Calculated properties

DLPNO-CCSD(T)/CBS//B3LYP-D4 plus ωB97M-V/SMD solvation run on SiF3-NHSiH3 + H3O⁺ acid hydrolysis reaction in water (Si–N cleavage, silicon nitride cluster model), extra explicit waters: 3, etchant: 1 M, mechanism: associative (remark: this method missed its lab check) finished: Gibbs free energy change from the separated reactants to the product complex at 25 °C = -19.8 kJ/mol
HSE06-D3(BJ)//r2SCAN+rVV10 run on dimerized Si0.5Ge0.5(100)-(2×1) with all dimer atoms singly capped by hydrogen, etch step (*Si)SiH3 + *Ge-H → *Si-*Ge + SiH4(g) (SiH4 leaving, with a neighbour's H; once the site has reacted with 2 H2), starting coordination of the Si site: 3 H at 1.48, 1.49, 1.49 Å + 1 Si at 2.35 Å, scissile bond 2.35 Å, A_cell = 1.22 nm² (remark: not checked against measurements; one random arrangement of the alloy; the atom is taken from another neighbour than the equation's) finished: reaction energy (to the separated products, at the best site found) = 1.64 eV
PBEsol run on TiN in Fm-3m, periodically ordered alloy containing 1 Mn_Ti per 8 Ti lattice sites, neutral Ti7MnN8 cell of symmetry Fm-3m, in tension along [100], other stresses relaxed finished: true axial stress σ_t under 1% tensile strain = 3.75 GPa, true axial stress σ_t under 2.5% tensile strain = 8.64 GPa, true axial stress σ_t under 5% tensile strain = 16.4 GPa, true axial stress σ_t under 7.5% tensile strain = 22.6 GPa, true axial stress σ_t under 10% tensile strain = 26.7 GPa, true axial stress σ_t under 12.5% tensile strain = 29.0 GPa
transition-state theory on HSE06-D3(BJ)//r2SCAN+rVV10 with a ωB97M-V cluster correction run on Si(100)-(2×1):H with one H per dimer atom, etch step (*Si)2(*SiH)SiH + HCl(g) → (*Si)2SiHCl + *SiH2 (HCl breaking the Si-Si dimer bond; biaxially strained by +2%), computational cell spanning 1.23 nm² in the surface plane (remark: r2SCAN+rVV10 missed its lab check on barriers) finished: log10 of the elementary-step rate constant in s⁻¹ from the adsorbed state at T = 25 °C = -13.9, log10 of the elementary-step rate constant in s⁻¹ from the adsorbed state at T = 250 °C = -2.8
r2SCAN+rVV10 run on Ru(0001), with a quarter layer of O in hcp hollows (2×2), band of the symmetric C-H stretch of CH3 bonded to C (one mode per cell) at the reacting site after the step Pt(MeCp)Me3 → Pt(MeCp)Me2* + Me*, 1.0 nm² cell (remark: such values missed their lab check in r2SCAN+rVV10; the product may have lower forms) finished: harmonic frequency ω = 3019 cm-1, Morse estimate of the anharmonic vibrational wave number = 2891 cm-1, harmonic frequency of the deuterated isotopologue (D replacing H) = 2171 cm-1
PBE0-D3(BJ)//ωB97X-D3(BJ) run on WCl5·NC5H5 → WCl4·NC5H5 + Cl, isolated molecules, py: pyridine (remark: not checked against measurements) finished: 0 K bond dissociation energy = 2.78 eV
transition-state theory with Eckart tunneling on r2SCAN-D4//ωB97X-D3(BJ) run on gas-phase abstraction Cu(P(CH3)3)(acac) + H → Cu(CH3C(O)CHC(CH2)O)(P(CH3)3) + H2, acac: acetylacetonate (remark: not checked against measurements) finished: log10 k_HPL at 100 °C (k in cm³/molecule/s) = -10.9, log10 k_HPL at 200 °C (k in cm³/molecule/s) = -10.8, log10 k_HPL at 300 °C (k in cm³/molecule/s) = -10.7, log10 k_HPL at 400 °C (k in cm³/molecule/s) = -10.7
r2SCAN on HSE06 geometries run on c-In2O3, In-site Al next to O-site N, charge +2, spin 1/2, on the In site with 6 O at a mean 2.19 Å, about C1 symmetry, nucleus: O with 1 N at 1.37 Å and 2 In at 2.28 to 2.36 Å, 1.37 Å from the atom with the most spin (remark: in a test radical the isotropic part was over 25% off the all-electron value) finished: ¹⁷O A_iso = -36.4 MHz, A_dip(¹⁷O) (A∥ = A_iso + 2A_dip) = -36.1 MHz
HSE06 on r2SCAN geometries run on amorphous Ga-Zn oxide (Ga:Zn = 1:5), O atom (bonded to 1 Ga and 3 Zn at 1.92 to 2.11 Å), defect-free, quenched sample 6 (remark: such values missed their lab check; a learned potential made the glass) finished: ¹⁷O quadrupole coupling C_Q (eQV_zz/h) = -3.02 MHz
G0W0@ωB97X-D3(BJ)//ωB97X-D3(BJ) run on gaseous SiMe3(iBu), name: isobutyltrimethylsilane finished: binding energy of occupied level 1, counted from the highest, with levels of like energy grouped = 10.1 eV, binding energy of occupied level 2, counted from the highest, with levels of like energy grouped = 10.7 eV, binding energy of occupied level 3, counted from the highest, with levels of like energy grouped = 11.7 eV, binding energy of occupied level 4, counted from the highest, with levels of like energy grouped = 11.8 eV, binding energy of occupied level 5, counted from the highest, with levels of like energy grouped = 12.4 eV, binding energy of occupied level 6, counted from the highest, with levels of like energy grouped = 13.3 eV
RPBE on r2SCAN geometries run on WC in P-6m2, Ir migration by the vacancy mechanism, on C's site, paired with a vacancy of C (remark: not checked against measurements; the host rearranges differently round the pair and the lone vacancy) finished: binding energy of the solute–vacancy pair (positive values mean binding) = 1.34 eV
harmonic transition-state theory on r2SCAN+rVV10//rev-vdW-DF2 run on adsorbed SiH3N(CH3)2 splitting into adsorbed N(CH3)2 and adsorbed SiH3 on the Si-terminated (111) facet of CoSi2, precovered with 6.3 CH2CHCH2 nm⁻², 1.12 nm² of surface per periodic cell (remark: the same calculation in rev-vdW-DF2 missed its lab check on clean surfaces' barriers; the barrier may be too high, as the path starts above the reactants' lowest state; the surface itself rearranges; the layer rearranges into a higher form than its reference, and a lower one may exist; the search may have missed a lower arrangement of the layer; the barrier may be too low, as DFT didn't follow the whole path; a lower path may have been missed; may be too fast, as any rise to the separated fragments isn't counted) finished: log₁₀ of the reaction probability per gas-surface collision at 300 °C, without blocking by the layer = -71.2
r2SCAN+rVV10 run on adsorbate-free wurtzite-type ZnO(10-10), O atom (in C3H7O; bonded to C, and to 2 Zn of the surface) of the adsorbed product of the step Ti(OiPr)4 → Ti(OiPr)3* + OiPr*, adsorption density 0.75 nm⁻² (remark: the product may have lower forms) finished: bonded O–C distance = 1.43 angstrom, minimum O–Zn bond distance to the substrate = 1.97 angstrom, longest adsorbate–surface O–Zn bond = 2.06 angstrom, height above the topmost non-hydrogen atom of the adsorbate-free surface = 1.4 angstrom
r2SCAN-D4//ωB97X-D3(BJ) run on gas-phase ion-pair formation e⁻ + AsH(OiPr)2 → As(OiPr)2⁺ + H⁻ + e⁻ (remark: not checked against measurements) finished: thermochemical threshold at 0 K = 8.68 eV
RPBE//rev-vdW-DF2 run on reaction SiHI3* → SiI3* + H* on Si-terminated ZrSi2(021) (axes c < a < b) (remark: not checked against measurements) finished: reaction energy relative to isolated adsorbed species, without coadsorbate interactions = -1.31 eV
DD-PBE0 on HSE06 geometries run on tetragonal SrTiO3, Ti-site Os, charge +3, spin 1/2, about C1 symmetry, nucleus: Sr with 12 O at 2.67 to 2.89 Å, 3.45 Å from the atom with the most spin, mean of 2 alike (remark: some of the distortion may be the host's own) finished: C_Q(⁸⁷Sr) = 17.6 MHz, net spin within the atom's Voronoi cell = 0.001 electrons
PBEsol on r2SCAN+rVV10 geometries run on a free-standing (001) film of 2 cation layers cut from polar orthorhombic (Pca21) ZrO2, polar axis c, 1×2 cell, with 1 × (O²⁻ added on the positive face and O²⁻ taken off on the negative face) per 53 Å² cell, faces named by its polarization as cut (remark: not checked against measurements; the film left that phase as it relaxed, and what it became depends on the search; rough, as the bare film leaves this phase) finished: energy change ΔE on adding charges to the faces of the bare film, per pair (negative if exothermic) = -1.301 eV
r2SCAN + T-matrix and Boltzmann transport run on wurtzite GaN in P63mc, Nb on Ga's site, charge +1, 1 unpaired electron, no free-carrier scattering, 1e20 defects/cm³, 300 K, relaxation-time approximation (remark: this method missed its lab check on dopants that give free carriers; the defect's scattering is probably a little low; leaves out scattering by the defect's spin or reorientation) finished: vibrational frequency below which modes carry 50% of the phonon heat flux = 3.9 THz, MFP below which phonons contribute 50% of the lattice thermal conductivity = 180 nm
ωB97M-V//ωB97X-D3(BJ) run on gaseous ScCl2(NiPr2), name: dichloro(diisopropylamido)scandium finished: Sc(3d) character of the attached electron's orbital at the anion's equilibrium geometry = 60 %, Sc(4s) character of the attached electron's orbital at the anion's equilibrium geometry = 25 %, fraction of the relaxed anion's excess-electron orbital outside the occupied free-atom shells = 15 %, root-mean-square (RMS) radius of the orbital occupied by the extra electron in the geometry-optimized anion = 1.6 angstrom
ωB97X-D3(BJ) run on the gas-phase abstraction V(N(CH3)2)4 + H → V(CH3NCH2)(N(CH3)2)3 + H2 finished: ΔS‡ for the triplet channel referenced to the isolated reactants (T = 298 K, p = 1 bar) = -83.1 J/(mol K), ZPE(TS) − ZPE(separated reactants) for the triplet channel = -5.3 kJ/mol
r2SCAN+rVV10 run on Sc-doped t-ZrO2 (P42/nmc) with 6.25% cation substitution, 1.56% charge-compensating and 3.12% uncompensated O vacancies per O site, fully relaxed, single Zr30Sc2O61 SQS (remark: this method missed its lab check) finished: ΔE relative to the polar Pca2_1 phase = -0.3 meV per formula unit
ωB97X-D3(BJ) run on reactant complex of the gas-phase protolysis Sc(Me-amd)Cp2 + N2H4 → Sc(NH2NH)Cp2 + HMe-amd, singlet; HMe-amd: N,N'-dimethylacetamidine, Me-amd: N,N'-dimethylacetamidinate finished: S_rel (298 K, 1 bar, separated reactants as zero) = -184.5 J/(mol K), Hirshfeld partial charge summed over the first reactant's atoms = -0.18 e
DD-PBE0 on HSE06 geometries run on beta-Si3N4, Si-site Ge next to Si-site Hf, charge -1, spin 1/2, about C1 symmetry, nucleus: Si with 4 N at 1.65 to 1.75 Å, 3.06 Å from the atom with the most spin (remark: this charge is never the stable one) finished: net spin within the atom's Voronoi cell = 0.014 electrons
r2SCAN run on Ru substituting for Si at the (211) twin boundary in C11b MoSi2, most stable site, one solute atom per 0.85 nm² (remark: may not be fully relaxed) finished: d_min(Ru-Si) at the Ru solute = 2.29 angstrom, d_min(Ru-Mo) at the Ru solute = 2.62 angstrom, Q_Bader(Ru solute) = -1.49 e, magnetic moment of the Ru solute (Hirshfeld) = 0.00 μB, V_Voronoi of the Ru solute = 13.7 Å3